{"compound": "alpha-Al2O3", "space_group": "R-3c", "system": "Pt atom occupying an Al lattice site, charge -1, spin 1, about C3 symmetry, nucleus: O with 3 Al at 1.81 to 1.95 Å and 1 Pt at 2.22 Å, 2.22 Å from the atom with the most spin, mean of 3 alike", "method": "HSE06", "isotropic ¹⁷O HFCC [MHz]": -39.8, "axial component of the ¹⁷O hyperfine tensor, (A∥ − A_iso)/2 [MHz]": -9.26, "eQV_zz/h at the ¹⁷O nucleus [MHz]": 2.21, "EFG asymmetry parameter η": 0.62, "Voronoi atomic spin population ρ [electrons]": 0.104, "net s-electron spin within the atom's projector augmented-wave sphere [electrons]": 0.009}
{"compound": "the first transition state in the aqueous cleavage of the Ga-As bond of Ga(OH)2(H2O)-AsH2 (a cluster model of GaAs) by HF", "system": "2 further explicit waters, etchant at 1 mol/L, a path on which the metal first binds the new group; at this point: Ga-F forms, Ga-O breaks and 2 H transfers", "method": "B3LYP-D4/C-PCM", "d(Ga–As) for the bond to the leaving group [Å]": 2.428, "imaginary frequency magnitude [cm^-1]": 189, "interatomic distance r(Ga-F) for the developing bond [Å]": 2.361, "angle of the bond being formed to the leaving-group bond [deg]": 87}
{"compound": "rhombohedral Bi2Te3", "space_group": "R-3m", "system": "Li interstitial", "method": "DD-RSH-CAM + a hydrogenic model with r2SCAN's band mass", "remark": "a lower state may be missing; spin-orbit coupling matters here, and is left out; this method missed its lab check", "(0/+1) CTL above the VBM [eV]": 0.70, "donor ionization energy (0/+1) [eV]": 0.00}
{"compound": "gaseous LaH(iPr)2", "system": "name: hydridodiisopropyllanthanum", "method": "binary-encounter-Bethe (BEB) theory on Hartree-Fock orbitals with an ωB97M-V threshold", "remark": "not checked against measurements", "total electron-impact ionization cross section at 8 eV [Å²]": 0.232, "total electron-impact ionization cross section at 10 eV [Å²]": 1.55, "total electron-impact ionization cross section at 12 eV [Å²]": 3.03, "total electron-impact ionization cross section at 15 eV [Å²]": 5.39, "total electron-impact ionization cross section at 20 eV [Å²]": 10.3, "total electron-impact ionization cross section at 30 eV [Å²]": 17.1}
{"compound": "bare Si0.5Ge0.5(100), with buckled dimers (p(2×2))", "system": "surface Si atom (bonded to Si and Ge, and to O of the adsorbate; 0.7 Å below the adsorbate-free surface's top heavy atom) beside adsorbed atomic O, coverage 0.82 per nm²", "method": "r2SCAN on r2SCAN+rVV10 geometries", "remark": "one random arrangement of the alloy; a bond of the surface opens; less sure, as electrons probably drifted into a level that the hole pulls down", "final-state Bader charge of Si, including the core-hole charge [e]": 0.31}
{"compound": "glassy InGaZnO4", "system": "In atom (neighbours O at 2.11, 2.12, 2.19, 2.19 and 2.30 Å; nearest metal Zn at 3.09 Å; 4.18 Å from the defect) at an O vacancy with one H 2.7 Å away (charge 0; as H on metal; the missing O was bonded to 1 In, 1 Ga and 1 Zn; the metals nearest to the vacant site are In at 2.0 Å, Zn at 2.1 Å, Zn at 2.3 Å, Zn at 3.1 Å and In at 3.2 Å)", "method": "r2SCAN", "remark": "not checked against measurements; a learned potential made the glass; the structure isn't a minimum in HSE06; it may ionize in a larger cell; this method's Ga and In couplings were 30 to 70% too small in two measured radicals; the isotropic part lacks core polarization; this form is never the stable one in HSE06", "isotropic part of the ¹¹⁵In hyperfine tensor [MHz]": 149, "principal value of A(¹¹⁵In) with the smallest magnitude [MHz]": 148, "A_mid(¹¹⁵In) (hyperfine principal value of intermediate magnitude) [MHz]": 149, "¹¹⁵In hyperfine coupling tensor principal component (largest in magnitude) [MHz]": 151}
{"compound": "otherwise clean Ge(001)-(2×1) surface", "system": "reaction Si2H5* → SiH2* + SiH3* (decomposition of an adsorbed fragment; the group's SiH3 moves to a surface Ge atom that is three or more bonds from its site, and its Si atom bonds to a surface Ge atom that is two bonds from its site) at the two atoms of one dimer (Ge-Si2H5 and Ge-H), 2.56 nm² slab cell", "method": "rev-vdW-DF2//r2SCAN+rVV10", "remark": "not checked against measurements; the reference surface relaxed to a lower form", "ΔE_r to the product at the lowest-energy site found [eV]": -0.23}
{"compound": "clean monoclinic ZrO2(-111) slab", "system": "Cl atom (bonded to Si, and to Zr of the surface) of intact adsorbed SiH2Cl2, adsorbed at a surface density of 0.75 × 10¹⁴ per cm²", "method": "PBEsol ΔSCF on r2SCAN+rVV10 geometries", "remark": "its lab check passed, but had no case like this; at best metastable, as a reacted form is lower", "Cl 2p3/2 core ionization energy (relative to the vacuum level of the surface with no adsorbate, calibrated using one experimental peak) [eV]": 204.42}
{"compound": "B-doped Σ13 (320)[001] symmetric tilt grain boundary in fcc Cu", "system": "most energetically favourable site, 1 impurity atom per 0.69 nm²", "method": "r2SCAN", "shortest B–Cu interatomic distance involving the solute [Å]": 2.07, "Bader charge of the B solute [e]": -0.36, "Voronoi cell volume of the B solute [Å^3]": 8.3}
{"compound": "first intermediate in the aqueous cleavage of the Si-Si bond of Si(OH)3-Si(SiH3)(GeH3)2 (a cluster model of SiGe) by HF", "system": "3 further explicit waters, etchant at 1 mol/L, associative path; at this point: adduct", "method": "ωB97M-V/SMD//B3LYP-D4", "Wiberg bond index of the Si–Si bond to the leaving group": 0.84, "net atomic charge of the silicon centre from intrinsic atomic orbitals [e]": 1.60, "intrinsic atomic orbital (IAO) charge of the departing silicon [e]": -0.18, "Wiberg bond order of the new Si–F bond": 0.46}
{"compound": "3C-SiC", "space_group": "F-43m", "system": "complex of the H interstitial and a B atom occupying a C lattice site, 3C polytype, charge +1, spin 1/2, about C2v symmetry, nucleus: Si with 4 C at 1.88 to 1.90 Å, 4.78 Å from the atom with the most spin, mean of 2 alike", "method": "PBEsol on HSE06 geometries", "remark": "probably depends on the cell's size", "Voronoi atomic spin population ρ [electrons]": 0.008}
{"compound": "non-crystalline In–Ga–Zn oxide with [In]:[Ga]:[Zn] = 1:3:2", "system": "O atom (bonded to 3 Ga; to 1 In and 2 Ga without the defect; 2.54 Å from the defect) at interstitial H (charge -1; as H on metal; nearest metals Ga at 1.8 Å, In at 1.9 Å, Ga at 3.1 Å, Ga at 3.3 Å and Ga at 3.3 Å)", "method": "HSE06 on r2SCAN geometries", "remark": "such values missed their lab check; a learned potential made the glass; usually not the lowest form at this charge; includes a lasting rearrangement of the glass", "¹⁷O C_Q [MHz]": 3.76}